Simulation summary

amorphous indium-gallium oxide (1:5 In:Ga), Ga atom (bonded to 5 O at 1.84 to 2.10 Å), quenched, defect-free, sample ID 6 / r²SCAN (remark: such values missed their lab check; a learned potential made the glass) / C_Q(⁷¹Ga): -14.4 MHz / quadrupolar asymmetry: 0.74
a-In–Ga–Zn–O with cation ratio In:Ga:Zn = 3:2:1, hydroxyl's H at interstitial H (charge +1) / HSE06 on r2SCAN geometries (remark: such values missed their lab check, which had only other elements; a learned potential made the glass; some sites include a lasting rearrangement of the glass) / absolute ²H quadrupole coupling constant C_Q, averaged over the 8 sites where the attached O is coordinated by 2 In and 1 Ga: 0.234 MHz / absolute ²H quadrupole coupling constant C_Q, averaged over the 4 sites where the attached O is coordinated by 2 In and 1 Zn: 0.246 MHz / absolute ²H quadrupole coupling constant C_Q, averaged over the 5 sites where the attached O is coordinated by 1 In and 1 Ga: 0.197 MHz
bare tetragonal SrTiO3(001), TiO2-ended, ordered monolayer of the sulfonic acid C6H6O3S (R-SO3H → RSO3* + H*, R = phenyl, H* on a surface anion), 4.95 × 10¹⁴ molecules/cm², 3 per cell / rev-vdW-DF2 (remark: this kind of calculation missed its lab check; such tilts were far too large) / average inclination of the tails to the substrate normal: 16 degrees
a-In–Ga–Zn–O with cation ratio In:Ga:Zn = 2:1:2, O atom (bonded to 1 In, 1 Ga and 1 Zn; to 1 In, 1 Ga and 2 Zn without the defect; 2.48 Å from the defect) at an O vacancy holding one H (charge -1; as H on metal; the missing O was bonded to 1 In, 1 Ga and 1 Zn; nearest metals Ga at 1.5 Å, Zn at 1.9 Å, In at 2.0 Å, Zn at 3.4 Å and Zn at 3.7 Å) / r²SCAN (remark: not checked against measurements; a learned potential made the glass; it may ionize in a larger cell; metals trap two of the electrons, and in HSE06 such forms are almost never as stable as charge +1; without the cell's charged background, about 0.2 eV higher per unit of positive charge; with the core hole its sign may differ) / O 1s BE shift (initial state only) vs. mean O BE of the defect-free film: -0.15 eV / initial-state O 1s core-level shift (CLS) from the same atom's binding energy in the pristine structure: -0.29 eV
wurtzite AlN (P63mc), Al-site Sc complexed with Al-site Ti, charge -1, spin 1, about Cs symmetry, nucleus: Al with 4 N at 1.86 to 1.90 Å, 2.92 Å from the atom with the most spin, mean of 2 alike / PBEsol on HSE06 geometries / aluminum-27 nuclear quadrupole coupling eQV_zz/h: -2.29 MHz / Voronoi atomic spin population ρ: 0.031 electrons
sublimation 1/2 Al2(C6H14NO)2(Me)4(s) → AlC8H20NO(g) (C6H14NO has SMILES CC(C)N([O-])C(C)C), molecular solid crystallizing in P-1, primitive cell containing 1 formula unit / rev-vdW-DF2 (remark: this method missed its lab check on differences between like compounds) / ΔZPE of sublimation: -4.7 kJ mol⁻¹
Mo3Si (Pm-3n), interstitial Ar, Ar at its preferred site, with 3 Mo and 2 Si in its coordination shell / r²SCAN / QTAIM atomic charge q(Ar): -0.49 e / Bader atomic volume of argon: 12.3 Å³
ordered Hf0.5Zr0.5O2 (Pc), O vacancy defect complexed with interstitial H, O site, 2 Hf + 1 Zr neighbours at a mean 2.11 Å, net moment 1 μB at charge +2 and 0 μB at charge +1, metastable form at charge +1 / HSE (remark: one charge is never the lowest (negative U); the pair isn't bound at some charges; such values missed their lab check) / spectral width of the emission at T = 0 K (e⁻ capture, initial q = +2): 0.44 eV
defect complex V_In + 2 H near the heterointerface of an amorphous HfO2 film on amorphous In2O3, 3.0 Å from interface 1 on the amorphous In2O3 side / HISS (remark: one site in one model; shallow levels aren't counted; includes a wider rearrangement of the stack) / q(EF = E_VBM), a-In2O3: 5 e / thermodynamically stable charge state for EF at the a-In2O3 CBM: -1 e
RhSi (Pnma), solute Ag atoms, chemical-potential range limited by precipitation of the pure elements or by vacancies forming spontaneously, without other compounds as competing phases / PBEsol on r2SCAN geometries (remark: not checked against measurements) / equilibrium activation energy for diffusion by the interstitial mechanism, relative to its most stable site (Rh-rich limit): 3.11 eV / equilibrium activation energy for diffusion by the interstitial mechanism, relative to its most stable site (Si-rich limit): 4.39 eV
amorphous Ga-Zn oxide (Ga:Zn = 2:1), O atom (bonded to 2 Ga and 1 Zn at 1.81 to 1.95 Å) (the higher in coupling of 2 such), defect-free, quenched sample 7 / HSE06 on r2SCAN geometries (remark: such values missed their lab check; a learned potential made the glass) / ¹⁷O C_Q: 5.71 MHz
NiAl (Pm-3m), silicon atoms randomly occupying aluminum lattice sites, defect-to-lattice-site ratio 11.8:100, corresponding to 24% of the aluminum positions / r2SCAN on PBEsol geometries / DOS at EF: 0.32 states/(eV atom)